| Formula | System | Theory | Remark | Result |
|---|---|---|---|---|
| O-transfer step from adsorbed O3 to the Ir(111) surface, O3* → O2* + O* | - | RPBE//rev-vdW-DF2 | not checked against measurements | reaction energy (each species adsorbed separately) -2.12 eV |
| bare Ru(0001) | reaction Hf(NEtMe)4 → C12H31HfN4* + H* (by C-H scission; Hf(NEtMe)4 = tetrakis(ethylmethylamido)hafnium) at a full inhibitor layer of acetylacetone (enol) (bound by Hacac → C5H7O2* + ½ H2; 2.5 per nm²), 1.57 nm² cell | r²SCAN+rVV10 | not checked against measurements; a product has no bond to the surface, and might desorb; the inhibitors move aside, over an unknown barrier | reaction energy (from the separated reactants to the adsorbed products) -0.11 eV |
| cleavage of bromine from surface-bound SiHBr2, with SiHBr and Br both staying adsorbed, on Mo3Si(110) terminated by silicon | - | rev-vdW-DF2 | not checked against measurements | reaction energy (each species adsorbed separately) -0.09 eV |
| non-crystalline Al2O3 with 7.2 surface OH groups per square nanometer | reaction O-H* + EtI → O-C2H5* + HI (EtI = iodoethane), cell footprint 1.11 nm² | r²SCAN+rVV10 | not checked against measurements; one patch of a glass that a learned potential made; other bonds change too; the slab has a lower form | reaction energy (from the separated reactants to the adsorbed products) 0.17 eV; reaction energy (from the separated reactants to the separated products) 0.38 eV; desorption energy of the gaseous product 0.21 eV |